formula & symmetry & case & functional & remark & calculated smallest direct gap [eV] \\
\hline
y-Y₂Si₂O₇ & - & +1% biaxial strain in the (001) plane & HSE06 & - & 7.122 \\
Hf₂ZrSn₂Se₁₀ & #164 & -2% biaxial strain in the (0001) plane & rev-vdW-DF2 & doubtful: the gap is so narrow that the bands may be crossed or inverted & 0.707 \\